DFT results

Q: What does DD-r²SCAN give for Nb_C in cubic C [Fd-3m] (net spin 0 μB at charge +1 and 1 μB at charge 0) (remark: other motions may carry the capture; such barriers missed their lab check, and real ones can be far lower)?
A: The ΔE_b for e⁻ capture (Marcus), initial charge state +1 is 2.09 eV and the Marcus-theory energy barrier to hole capture, initial charge 0 is 1.29 eV.

Task: estimate the r²SCAN result for H_i near the Si3N4/Al0.25Ga0.75N interfaces (polar faces of Al0.25Ga0.75N) (0.1 Å into the amorphous Si3N4 from interface 2, the N face, (000-1), of Al0.25Ga0.75N against Si3N4, bonded to 1 N at charge +1, bonded to 1 Si at charge -1) (remark: one site in one model; one charge is only metastable; the H stays a proton, with its electrons on the stack's own atoms; the same calculation in HSE06 missed its lab check).
Answer: (+1/0) charge transition level above the VBM of Al0.25Ga0.75N 4.44 eV

Task: estimate the DD-PBE0 on HSE06 geometries result for Li on Al's site next to Mg on Al's site in wurtzite AlN [P63mc] (charge -1, spin 1, about Cs symmetry, nucleus: Al with 4 N at 1.85 to 1.91 Å, 1.85 Å from the atom with the most spin, mean of 2 alike) (remark: the isotropic part lacks core polarization).
Answer: isotropic ²⁷Al HFCC -14.3 MHz and axial part b of the aluminum-27 hyperfine interaction (A∥ = A_iso + 2b) 0.57 MHz

Q: What does GGA-PBEsol give for the band of the C-C stretch of CH bonded to two C and Ru (mixed with the bend of CH bonded to two C and Ru; the higher in wavenumber of 2 such; 2 modes per cell) at the reacting site after the step Si-H* + RuCp2 → Si-Ru(C5H5)* + CpH on hydrogen-terminated silicon (100)-(2×1) with one hydrogen atom at each end of every dimer (1.2 nm² cell) (remark: not checked against measurements; the product may have lower forms; rough, from few k-points)?
A: The infrared band strength per cell, summed over the two in-plane axes is 63 km/mol.

Q: What does r²SCAN on HSE06 geometries give for In on Ga's site next to a vacancy of N in wurtzite GaN [P63mc] (charge 0, spin 1/2, about Cs symmetry, nucleus: N with 4 Ga at 1.94 to 1.96 Å, 1.95 Å from the atom with the most spin, mean of 2 alike)?
A: The quadrupolar coupling constant C_Q for nitrogen-14 is 0.35 MHz and the site spin magnetisation (Voronoi-cell integration) is 0.023 electrons.

Task: estimate the r²SCAN result for a Ga atom (bonded to 5 O at 1.86 to 2.33 Å) in amorphous InGaZnO_x (In/Ga/Zn molar ratio 2/1/2) (defect-free, quenched sample 5) (remark: such values missed their lab check; a learned potential made the glass; the sign means little, as η is near 1).
Answer: quadrupole interaction constant C_Q of the ⁷¹Ga nucleus 15.4 MHz and electric-field-gradient (EFG) asymmetry η 0.93

Q: What does r²SCAN give for the Σ99 (771)[1-10] symmetric tilt grain boundary in fcc Cu (pulled along its normal at 0 K with the lateral lattice held, 66-site bicrystal 2.5 Å across at its narrowest with boundaries 12 Å apart, 450 eV cutoff) (remark: a lower structure of the boundary exists; a rearranged structure's, as it gave way in part first, so it may depend much on the loading steps)?
A: The σ̄_lat at peak normal stress, tension positive is 16.6 GPa and the shear stress on the boundary plane at the highest normal stress is 0.0 GPa.

Task: estimate the RPBE + transition-state theory with a kT/h prefactor result for a near-interface Si dangling bond with three C neighbours at nitrided SiO2 on the (0001) and (000-1) faces of 4H-SiC (0.7 Å into the 4H-SiC from interface 1, the Si face, (0001), of 4H-SiC against nitrided SiO2, total charge 0, reaction: Si• + HCl → Si-Cl + H) (remark: one path at one site in one model; not checked against measurements).
Answer: log10(k_f/s⁻¹) with zero-point energy correction at 125 °C 10.6, log10(k_f/s⁻¹) with zero-point energy correction at 400 °C 11.7, decadic logarithm of the ZPVE-corrected rate constant of the reverse reaction in s⁻¹ at 125 °C 7.1 and decadic logarithm of the ZPVE-corrected rate constant of the reverse reaction in s⁻¹ at 400 °C 9.7

Task: estimate the GGA-PBEsol result for diffusion of the interstitial O along the coincidence interface of Si-terminated NiSi2(111) with Ti-terminated TiN(111) (matched at 7:12 surface cells, rotated by 10.9°, TiN strained by -2.8% and -2.8%) (remark: the same calculation in r2SCAN missed its lab check; an idealized interface).
Answer: migration barrier along [-101] 1.16 eV, migration barrier along [1-21] 1.16 eV, migration barrier along the easiest direction, referenced to bulk 0.41 eV and migration barrier in the easiest direction minus the bulk's, plus the segregation energy -1.48 eV

Q: What does ωB97M-V//ωB97X-D3(BJ) give for the gas-phase dissociative ionization e⁻ + Mg(OH)(dmap) → Mg(dmap) + OH⁺ + 2 e⁻ (dmap: 1-dimethylamino-2-propoxo) (remark: not checked against measurements)?
A: The 0 K thermochemical threshold energy is 17.97 eV.

Task: estimate the r²SCAN result for Zr on Hf's site in HfC [Fm-3m] (rich limits set by the pure elements or spontaneous vacancies, ignoring other compounds) (remark: not checked against measurements).
Answer: Zr impurity formation energy in the Hf-rich limit, referenced to bulk Zr -0.66 eV and Zr impurity formation energy in the C-rich limit, referenced to bulk Zr -2.10 eV

Q: What does r²SCAN molecular dynamics give for the recoil ejection of O from the surface of fluorinated α-Al2O3(0001) slab with 15.3 nm⁻² bridging F (kick 25° from the outward normal at a random open azimuth to the O atom, which has 4 O-Al bonds to the surface and lies 2.07 Å below the highest atom, 1.37 nm² cell at 0 K) (remark: not checked against measurements)?
A: The outward kinetic energy of the emitted oxygen atom far from the surface, estimated for a recoil of 20.51 eV is 0.53 eV.

Q: What does r²SCAN+rVV10 give for the removal of one surface atom as Ag(g) on Ag(111) + 27.8 H/nm² (adsorbed on the bare surface) (0.86 nm² cell) (remark: not checked against measurements; a rebuilt layer, which a real surface needn't reach; an upper bound)?
A: The removal energy of the most easily removed site found, with surface species providing any ligands is 4.00 eV.

Task: estimate the r²SCAN result for interfacial H at coincident Cu(111)/w-AlN(0001) (Al-terminated) (one solute atom per 0.72 nm², matched at 13:9 surface cells, rotated by 13.9°, AlN strained by -2.2% and -2.2%) (remark: not checked against measurements; an idealized interface, with no sites tried inside the AlN; the conductor would break within itself first; includes a transfer of charge that parted faces wouldn't have).
Answer: free-surface segregation energy from an interstitial site in bulk Cu (negative if bound), solute on the AlN fracture surface -1.57 eV

Task: estimate the DD-RSH-CAM result for Gd_Ba in tetragonal perovskite TiBaO3 (remark: the perfect host is probably unstable at 0 K).
Answer: d_NN(Gd–O) at q = +1 2.35 Å, off-center displacement of Gd (charge state +1) 0.46 Å, d_NN(Gd–O) at q = 0 2.32 Å and off-center displacement of Gd (charge state 0) 0.47 Å

Task: estimate the GGA-PBEsol result for the band of the antisymmetric In-C stretch of CH3 bonded to In (one mode per cell) at the reacting site after the step InMe3 → InMe2* + Me* on bare Rh(111) (1.0 nm² cell) (remark: the product may have lower forms).
Answer: d_avg of the bonds involved in the stretching mode 2.173 Å

Q: What does ωB97M-V/SMD//B3LYP-D4 give for the aqueous cleavage of the Al-O bond of Al(OH)2(H2O)-OSi(OH)3 (a cluster model of a silicate of Al) by HCl (3 further explicit waters, etchant at 1 mol/L, its parts already together, a path on which the metal first binds the new group) (remark: this method missed its lab check; the change with temperature is unreliable; the metal has fewer neighbors than in many solids, so may react far more easily than its film; the metal may hold too few waters; ωB97M-V's barriers on metals are below measured ones; forms with a further bridge, which can be much lower, were left out)?
A: The activation free energy at 80 °C (largest rise from the reactants or any earlier minimum) is 61.9 kJ/mol and the log₁₀(k_TST/s⁻¹) per bond (80 °C, [preassociated etchant] = 1 M) is 3.7.

Task: estimate the r²SCAN+rVV10 on rev-vdW-DF2 geometries result for an ordered monolayer of the carboxylic acid C7H5F9O2 (R-COOH → RCOO* + ½ H2, R = 1H,1H,2H,2H-perfluorohexyl) on clean TiN(100) surface (remark: this kind of calculation missed its lab check).
Answer: most stable coverage by energy per molecule (among 2.8, 3.2 and 3.74) 3.20 molecules/nm²

Task: estimate the harmonic transition-state theory on r²SCAN+rVV10//rev-vdW-DF2 result for surface Al(C2H5)3 splitting into Al(C2H5)2 and C2H5, all adsorbed, on Al/Ir-terminated IrAl(110) precovered with 6.8 Cl per nm² (1.02 nm² cell) (remark: the same calculation in rev-vdW-DF2 missed its lab check on clean surfaces' barriers; any barrier to entering the layer is left out; the saddle is mainly another motion than the bond's breaking; may be too fast, as any rise to the separated fragments isn't counted).
Answer: base-10 logarithm of the reaction probability per incident gas molecule at 300 °C, if not blocked by the layer 0.0

Task: estimate the rev-vdW-DF2 + harmonic transition-state theory result for inward diffusion of O at the Ni/Si-terminated NiSi(010) surface (axes b < a < c, the most weakly bound atom of an adsorbed layer of 10.4 O atoms/nm² (6 per cell), with the others left on the surface, from its most stable site on the surface to that up to 2.15 Å deep) (remark: not checked against measurements; a whole plane shifted sideways, so it may depend on the slab's size).
Answer: log₁₀ k (T = 200 °C, k in s⁻¹) -12.8, log₁₀ k (T = 300 °C, k in s⁻¹) -8.3 and log₁₀ k (T = 400 °C, k in s⁻¹) -5.1

Task: estimate the harmonic transition-state theory on rev-vdW-DF2 result for the reaction SiH2Cl2* → SiH2Cl* + Cl* on Si-terminated TaSi2(10-12) precovered with 9.2 Cl per nm² (1.53 nm² cell) (remark: this method missed its lab check on clean surfaces' barriers; the layer has a lower arrangement that the search missed; the surface itself rearranges; counts from the reactant's rearranged layer; the top may be too high, as its layer is in a higher form than the reactant's; may include a further rebuilding of the surface; the layer is metastable; only an estimate, as no saddle converged).
Answer: base-10 logarithm of the reaction probability per incident gas molecule at 300 °C, if not blocked by the layer -26.8

Q: What does HSE give for W_Ge in triclinic ordered GeSe0.25S0.75 [P-1] (an ordered alloy, on the 2i site with 3 S neighbours at a mean 2.44 Å)?
A: The free-to-bound emission linewidth at 300 K (electron capture in charge state +1) is 0.28 eV.

Task: estimate the PBEsol on rescaled r²SCAN geometries result for the B-N pair (interstitial B and interstitial N) in hexagonal Ru [P6_3/mmc] (96-site supercell, 2.49 Å apart, sharing 3 host neighbours, B beside 6 Ru, N beside 6 Ru) (remark: not checked against measurements; may not be converged with the cell's size).
Answer: pair binding energy (positive when binding is favorable) -0.299 eV

Q: What does r²SCAN+rVV10 give for the reaction Cl* + H* → HCl(g) (recombinative desorption) at two bonded surface atoms (Al-Cl and As-H) on otherwise clean AlAs(110) (1.36 nm² cell) (remark: this method missed its lab check on barriers)?
A: The energy barrier is 1.51 eV, the reverse activation barrier E_a,r with respect to the adsorbed products is 0.13 eV and the maximum rise in energy from any state to a later one on the full reaction and desorption profile is 1.82 eV.

Q: What does r²SCAN with half a core hole give for an O atom (neighbours Ga at 1.89 Å (which has 4 O), Ga at 1.90 Å (4 O), Ga at 2.02 Å (5 O), Ga at 2.05 Å (5 O); 3.69 Å from the defect) at an O vacancy (charge +2; the missing O was bonded to 3 Ga; nearest metals Ga at 1.8 Å, Ga at 1.9 Å, Ga at 2.6 Å, Ga at 3.2 Å and Ga at 3.3 Å) in amorphous Ga-Zn oxide (Ga:Zn = 5:1) (1 eV broadening, energy scale calibrated to ZnO's measured peak) (remark: such values missed their lab check; a learned potential made the glass; includes a lasting rearrangement of the glass)?
A: The photon energy at which the O K-edge absorption cross section first reaches 0.25 Mb is 533.62 eV, the O K-edge absorption centroid position in the 528–548 eV window is 539.39 eV and the photon energy hν of the single maximum in the O K-edge photoabsorption cross-section is 536.4 eV.

Q: What does ωB97X-D3(BJ) give for the transition state of the gas-phase reaction Hf(CH3O)(MeCp)2(CH3) + SiH(NH2)3 → HfH(MeCp)2(CH3) + Si(NH2)3(OCH3) (singlet path; second reactant: a molecular model of a hydride on nitride; surface modeled: silicon nitride)?
A: The length of the breaking Hf–O bond is 2.04 Å, the order of the breaking hafnium-oxygen bond from Mayer analysis is 0.68, the length of the breaking Si–H bond is 1.49 Å, the order of the breaking silicon-hydrogen bond from Mayer analysis is 0.81, the length of the forming Hf–H bond is 2.36 Å and the Mayer's bond order for the nascent hafnium-hydrogen bond is 0.15.

Q: What does rev-vdW-DF2//r²SCAN+rVV10 give for initially bare NiAl(110), after adsorbing 13.0 N per nm² (0.92 nm² cell) (remark: a rebuilt layer, which a real surface needn't reach; its electronic state is in doubt; r2SCAN+rVV10 missed its lab check on level shifts; r2SCAN+rVV10's magnetism here may be an artefact)?
A: The Δφ vs. the unmodified surface is -0.59 eV.

Q: What does r²SCAN+rVV10 give for an N atom (bonded to 2 C and Hf; one of 2 alike) of intact adsorbed HfCp(NMe2)3 on fluorinated m-HfO2(-111) at a coverage of 18.3 F atoms nm⁻² (coverage 0.76 per nm²) (remark: the surface is metastable, as it has a lower form; a bond of the surface opens)?
A: The bond distance R(N–C) is 1.45 Å, the bond distance R(N–Hf) is 2.02 Å and the vertical position with respect to the top non-H surface atom prior to adsorption is 2.7 Å.

Task: estimate the r²SCAN+rVV10 result for the band of the Si-O stretch of OH bonded to Al and Si (one mode per cell) at the reacting site after the step O-SiMe3* + AlMe3 → O-AlMe2* + SiMe4 (earlier: SiMe3(NMe2) binds at O-H and loses NMe2 as HNMe2) on hydroxylated α-cristobalite SiO2(101) (single silanols, 4.9 OH/nm²) (1.6 nm² cell) (remark: the product may have lower forms).
Answer: d_avg of the bonds involved in the stretching mode 1.684 Å and Cartesian force constant of the bonded pair projected onto the bond axis 17.9 eV/Å²

Q: What does GGA-PBEsol give for Cu substituting for Al at the coincidence interface of Al-terminated θ-CuAl2(001) with TiN(001) (one antisite atom per 0.72 nm², matched at 1:4 surface cells, rotated by 0°, TiN strained by 0.3% and 0.3%) (remark: the same calculation in r2SCAN missed its lab check; an idealized interface, with no sites tried inside the TiN)?
A: The per-antisite change in the ideal work of separation (Rice–Wang), TiN fracture surface, negative if embrittling is 2.76 eV.

Q: What does ωB97M-V/SMD//B3LYP-D4 give for the aqueous cleavage of the Si-Si bond of Si(OH)F-Si on an edge of a ten-atom cage cut from silicon and capped with H, as on a (100) face (a cluster model of silicon) by NH2O⁻ (3 further explicit waters, etchant at 1 mol/L, associative path) (remark: this method missed its lab check)?
A: The gas-phase ΔE_el part of the activation Gibbs energy at 25 °C is 28.8 kJ/mol, the continuum solvation correction ΔΔG_solv to the free-energy barrier at 25 °C is 0.0 kJ/mol, the ZPE correction to the activation free energy at 25 °C is -9.2 kJ/mol, the finite-temperature enthalpy correction to the Gibbs free energy barrier (without ZPVE) at 25 °C is -2.6 kJ/mol and the -TΔS term in the Gibbs free energy barrier at 25 °C is 6.0 kJ/mol.

Task: estimate the r²SCAN result for Fe on Ga's site at the Ga core of the Lomer edge dislocation in cubic GaAs [F-43m] (Burgers vector 1/2⟨110⟩, line along ⟨110⟩, glide plane (001), core structure: 5/7 ring, one defect per 16.0 Å of line) (remark: the crystal between the cell's cores is strongly sheared).
Answer: shortest bond length of Fe at the dislocation core in the -1 charge state 2.39 Å, Löwdin Q(Fe), core site, charge state -1 0.96 e, Hirshfeld-projected atomic moment of iron at the dislocation core for defect charge -1 3.34 Bohr magnetons, separation between the most favourable binding site and the centre of the dislocation core in charge state -1 9.1 Å and excess Voronoi volume of its most stable site in the clean dislocation core, for charge state -1 1.5 %